MoSi2(10-11) surface reaction SiH2Br2* → SiHBr2* + H* (hexagonal crystal structure, Si-terminated slab)
functional: RPBE//rev-vdW-DF2
remark: the saddle is mainly another motion than the bond's breaking; further bonds break past the saddle; the reactant is unbound in this method, so this means little
activation barrier from the adsorbed reactant: 0.35 eV

HCO/β-Mo2N(001) (mixed Mo/N termination)
functional: rev-vdW-DF2
remark: this method missed its lab check
formation energy (against CH4(g), H2O(g) and H2(g)): 0.40 eV

baddeleyite-type HfO2, Os dopant on a Hf site (OsHf), net spin 0 μB at charge -2 and 1 μB at charge -3
functional: r²SCAN
remark: one charge is never the lowest (negative U); this method missed its lab check
transition level above valence band (-2/-3): 4.13 eV
transition level below conduction band (-2/-3): 0.46 eV

the gas-phase ion-pair formation e⁻ + Mg(NMe2)(OH) → Mg(NMe2)⁺ + OH⁻ + e⁻
functional: CCSD(T)//ωB97X-D3(BJ)
remark: not checked against measurements; a ground state's spin is unsure
thermochemical threshold energy at 0 K: 9.96 eV

clean Mo(110) surface, Cl atom (bonded to 3 Mo of the surface; one of 3 alike) of reacted MoOCl4 (split into ClMoO (on Mo) and 3 × Cl (on Mo)), coverage 0.89 per nm²
functional: r2SCAN+rVV10
remark: other products may be lower
shortest bond length Cl-Mo (to the surface): 2.51 Å
longest bond length Cl-Mo (to the surface): 2.60 Å
height above the adsorbate-free surface's top heavy atom: 2.0 Å

otherwise H-terminated Ge(110), band of the Ge-H stretch of GeH bonded to three Ge (3 modes per cell) at the reacting site after the step H2S(g) → SH* + H* (at two bonded surface atoms (bare Ge and bare Ge)), 1.4 nm² cell
functional: r2SCAN+rVV10
remark: not checked against measurements; this method's intensities are noisy on Si and Ge, and weak ones by twofold or more; the product may have lower forms
infrared intensity (per cell, field normal to the surface): 39 km/mol

InGaZnO4 (#10), Sn–O complex (Sn_Ga–O_i), with its cations ordered, in its lowest form at each charge
functional: HSE
remark: not checked against measurements
change in formation energy at a hydrostatic volume change of -1.5% (charge -1, Fermi level at the valence band top): 285 meV
change in formation energy at a hydrostatic volume change of +1.5% (charge -1, Fermi level at the valence band top): -289 meV
change in formation energy at -2% biaxial strain in the (001) plane (charge -1, Fermi level at the valence band top): 574 meV
change in formation energy at +2% biaxial strain in the (001) plane (charge -1, Fermi level at the valence band top): -557 meV
change in formation energy at -1% strain under uniaxial stress along [100] (charge -1, Fermi level at the valence band top): 83 meV
change in formation energy at +1% strain under uniaxial stress along [100] (charge -1, Fermi level at the valence band top): -83 meV

fluorinated α-Al2O3(0001) with 15.3×10¹⁴ F/cm², reaction Al(NMe2)2* + F* + HNMe2(g) → Al(NMe2)3* + HF(g) at a top Al atom (originally bonded to 3 O and 3 F), 1.37 nm² cell
functional: HSE06-D3(BJ)//r2SCAN+rVV10
remark: not checked against measurements; a state may be metastable; the last uptake includes an O atom's return to its site
reaction energy of the ligand's uptake: 1.94 eV

bond scission of adsorbed CH3N(C)CH3 that gives CH3N(C)CH2* and H* on copper (111)
functional: harmonic transition-state theory on r2SCAN+rVV10//rev-vdW-DF2
remark: the same calculation in rev-vdW-DF2 missed its lab check on barriers
log10 of the forward rate constant in s⁻¹ (200 °C): -3.8
log10 of the forward rate constant in s⁻¹ (300 °C): -1.1
log10 of the forward rate constant in s⁻¹ (400 °C): 0.8
log10 of the backward rate constant in s⁻¹ (300 °C, per site at unit coverages): 8.0

Si(CH3)2(OH)–OSiH3 + HF2⁻(aq) (Si–O cleavage, low-k SiCOH cluster model), 3 further explicit waters, etchant at 1 mol/L, associative path
functional: ωB97M-V/C-PCM//B3LYP-D4
remark: this method missed its lab check
Gibbs energy of the reactant complex relative to the separated reactants (25 °C): 24.9 kJ/mol
Gibbs energy of the first transition state relative to the separated reactants (Si-F forms, 25 °C): 68.8 kJ/mol
Gibbs energy of the intermediate relative to the separated reactants (adduct, 25 °C): 66.0 kJ/mol
Gibbs energy of the second transition state relative to the separated reactants (Si-O breaks and H transfer, 25 °C): 67.1 kJ/mol
Gibbs energy of the product complex relative to the separated reactants (25 °C): 22.3 kJ/mol

amorphous SiO2 with 4.1 OH/nm², MoO2Cl2 adsorbed on a full inhibitor layer of pivalic acid (bound by tBuCOOH + OH* → C5H9O2* + H2O; 2.8 per nm²), 1.45 nm² cell
functional: transition-state theory on r2SCAN+rVV10
remark: not checked against measurements; one patch of a glass that a learned potential made; the slab has a lower form; with estimated vibrations
Arrhenius activation energy of molecular desorption (400 °C): 0.63 eV
log10 of the prefactor of molecular desorption in s⁻¹ (400 °C): 17.7
log10 of the rate constant of molecular desorption in s⁻¹ (250 °C): 11.6
log10 of the rate constant of molecular desorption in s⁻¹ (400 °C): 13.0

amorphous In-Ga-Zn oxide (In:Ga:Zn = 3:1:1), In atom (with a share of the trapped electrons; neighbours O at 2.24, 2.31, 2.34, 2.36 and 2.47 Å; nearest metal Zn at 3.04 Å; 3.02 Å from the defect) at interstitial H (charge -1; as a hydroxyl; nearest metals In at 2.7 Å, In at 2.7 Å, In at 3.0 Å, In at 3.3 Å and In at 3.5 Å)
functional: HSE06 on r2SCAN geometries
remark: such values missed their lab check, which had only other elements; a learned potential made the glass; it may ionize in a larger cell; metals trap two of the electrons, and in HSE06 such forms are almost never as stable as charge +1
quadrupole coupling C_Q of ¹¹⁵In: -180 MHz
field-gradient asymmetry η: 0.77

gas-phase fragmentation of the RhS2⁻ anion to RhS⁻ and atomic sulfur
functional: ωB97M-V//ωB97X-D3(BJ)
remark: not checked against measurements; a ground state's spin is unsure; spin-contaminated; lacks the spin-orbit correction
dissociation energy at 0 K: 4.20 eV

amorphous In-Ga-Zn-O (In:Ga:Zn = 1:3:2), O atom (bonded to 1 Ga and 3 Zn; 3.20 Å from the defect) at an O vacancy (charge 0; the missing O was bonded to 1 In, 1 Ga and 2 Zn; nearest metals Ga at 1.5 Å, Zn at 1.5 Å, Zn at 2.3 Å, In at 2.7 Å and Ga at 3.4 Å)
functional: r²SCAN
remark: such values missed their lab check; a learned potential made the glass
quadrupole coupling C_Q of ¹⁷O: 2.62 MHz
field-gradient asymmetry η: 0.55

surface reaction BH3(ads) + Cl(ads) → BH2(ads) + HCl(ads) on Ir(111)
functional: r2SCAN+rVV10//rev-vdW-DF2
remark: not checked against measurements
reaction energy (each species adsorbed separately): 1.33 eV

rutile SnO2, Cl–vacancy complex (ClO–VO), in the lowest form on its migration path
functional: HSE
remark: a rival form or path lies close; not checked against measurements
relaxation volume (charge +3, Fermi level at the valence band top): 11.7 Å³
relaxation volume (charge +3, Fermi level at the conduction band bottom): 38.2 Å³